Simulation summary

tetragonal LaNi2Ge2 (100) surface (I4/mmm), d_slab = 6.2 Å; MACE-MPA-0 (machine-learned potential); γ_surf 1.20 J/m2
tetragonal AgCoAl (110) surface (I4mm), d_slab = 12.2 Å; PBE (remark: doubtful: it includes the strain energy of another functional's geometry); γ_surf 1.57 J/m2
AuPdSn2 (P-3m1), (11-20) surface, 8.5 Å film; PBE; γ_surf 0.78 J/m2
orthorhombic TaW (010) surface (Cmmm), d_slab = 9.3 Å; PBEsol (remark: doubtful: it includes the strain energy of another functional's geometry); γ_surf 2.98 J/m2
titanium dioxide(B), (100) facet, d_slab = 17.6 Å; vdW-DF-cx; γ_surf 0.98 J/m2; vs observed: TiO2 (rutile, P42/mnm): mean surface energy = 2.2 J/m² (anhydrous surface)
B31 nickel monosilicide (001) surface, d_slab = 11.2 Å; revPBE (remark: doubtful: it includes the strain energy of another functional's geometry); γ_surf 1.72 J/m2
trigonal Cd2AsBr (11-20) surface (P3m1), d_slab = 9.0 Å; PBE+D3 (remark: doubtful: it includes the strain energy of another functional's geometry); γ_surf 0.24 J/m2
trigonal ZnNiTe2 (10-10) surface (P-3m1), d_slab = 3.7 Å; r2SCAN (remark: doubtful: it includes the strain energy of another functional's geometry); γ_surf 0.28 J/m2
t-tellurium (0001) surface, d_slab = 9.9 Å; PBEsol; γ_surf 0.49 J/m2
orthorhombic Fe2CoNiB2 (110) surface (Fmm2), d_slab = 7.2 Å; MACE-MPA-0 (machine-learned potential); γ_surf 2.66 J/m2
rhombohedral InGaS3 (11-20) surface (R3c), d_slab = 9.5 Å; PBEsol; γ_surf 0.44 J/m2
monoclinic chromium(II) fluoride (CrF2) (P21/c), (010) facet, d_slab = 4.6 Å; PBE+U; γ_surf 0.82 J/m2
alpha-cristobalite SiO2 (P43212), (100) surface, 7.6 Å film; PBEsol; γ_surf 0.49 J/m2; vs observed: SiO2 (amorphous): mean surface energy = 0.26 J/m² (296 K, total surface energy, anhydrous, heat of solution)
AlN (F-43m), (110) surface, 6.2 Å film; LDA; γ_surf 2.60 J/m2
ilmenite sodium bismuthate (11-20) surface (R-3), d_slab = 11.2 Å; r2SCAN; γ_surf 1.03 J/m2
rhombohedral CoPd (10-10) surface (R-3m), d_slab = 5.3 Å; PET-OMat-S (machine-learned potential); γ_surf 1.70 J/m2
O3-type sodium chromium disulfide (11-20) surface, d_slab = 5.3 Å; r²SCAN+rVV10 (remark: doubtful: it includes the strain energy of another functional's geometry); γ_surf 1.21 J/m2
orthorhombic Ti3Sn (001) surface, d_slab = 4.7 Å; PET-MAD-S 1.6 (machine-learned potential); γ_surf 1.66 J/m2
orthorhombic TaNb2C3 (010) surface (Immm), d_slab = 6.7 Å; rev-vdW-DF2 (remark: doubtful: it includes the strain energy of another functional's geometry); γ_surf 1.89 J/m2
metacinnabar (mercury sulfide), (110) facet, d_slab = 4.2 Å; PET-MAD-S 1.6 (machine-learned potential); γ_surf 0.20 J/m2
hexagonal Li2AgP (0001) surface (P63/mmc), d_slab = 15.3 Å; PET-OMAD-S (machine-learned potential); γ_surf 0.45 J/m2
L10 AuCu (110) surface (P4/mmm), d_slab = 6.0 Å; MACE-MPA-0 (machine-learned potential); γ_surf 1.00 J/m2
trigonal platinum ditelluride (PtTe2) (P-3m1), (10-10) facet, d_slab = 7.0 Å; PBE; γ_surf 0.38 J/m2
monoclinic CoAuSb4 (110) surface (P2/m), d_slab = 6.3 Å; PBEsol; γ_surf 0.63 J/m2
rhombohedral zinc germanium nitride (ZnGeN2) (R3m), (11-20) facet, d_slab = 9.7 Å; PBE; γ_surf 1.09 J/m2
orthorhombic AlBN2 (010) surface (Pmc21), d_slab = 15.1 Å; PET-OMat-S (machine-learned potential); γ_surf 2.75 J/m2
TaSTe (I-4m2), (001) surface, 10.4 Å film; r2SCAN (remark: doubtful: it includes the strain energy of another functional's geometry); γ_surf 0.25 J/m2
hexagonal CoFe (11-20) surface (P-6m2), d_slab = 8.6 Å; PBE (remark: doubtful); γ_surf 3.39 J/m2
rhombohedral ZrNbC2 (11-20) surface (R-3m), d_slab = 6.5 Å; SevenNet-l3i5 (machine-learned potential); γ_surf 2.63 J/m2
C54 titanium disilicide (010) surface, d_slab = 6.1 Å; LDA; γ_surf 2.23 J/m2
fcc gold (111) surface, d_slab = 11.8 Å; PBE+D4; γ_surf 1.27 J/m2; vs observed: Au (fcc, Fm-3m): mean surface energy = 1.4 J/m² (solid surface tension)
orthorhombic ZrNbZn2 (010) surface (Amm2), d_slab = 4.7 Å; PBE; γ_surf 1.47 J/m2